First-principles data

Formula; Case; Method; Remark; Energy of the transition state less that on the clean surface, both relative to the gas [eV]
C–O bond scission in CO* to give C* and O* on Mo(110) at a precoverage of 8.9 C/nm²; supercell area of 1.12 nm²; r2SCAN+rVV10//rev-vdW-DF2; "the same calculation in rev-vdW-DF2 missed its lab check on clean surfaces' barriers; the layer has a lower arrangement that the search missed; the surface itself rearranges; the layer rearranges into a higher form than its reference, and a lower one may exist; may include a further rebuilding of the surface"; -0.39
the reaction Rh(cod)(Cp)* → Rh(Cp)* + cod* on Rh(111) precovered with 5.7 NH per nm²; 1.57 nm² cell, cod: 1,5-cyclooctadiene; RPBE//rev-vdW-DF2; "DFT didn't follow the whole path; it binds differently on the clean surface; the clean surface's value is doubtful"; 0.88
the reaction NH3* → NH2* + H* on Ru(0001) precovered with 0.6 cymene per nm²; 1.59 nm² cell, cymene: p-cymene; r2SCAN+rVV10//rev-vdW-DF2; "the same calculation in rev-vdW-DF2 missed its lab check on clean surfaces' barriers; the clean surface's cell may differ in width"; 0.28
elementary step SiH* → H* + Si* on F/Ir(211) (F precoverage 14.6 nm⁻²); supercell area of 1.09 nm²; RPBE//rev-vdW-DF2; "the layer has a lower arrangement that the search missed; the layer rearranges into a higher form than its reference, and a lower one may exist; a reactant or product has no intact minimum"; 2.57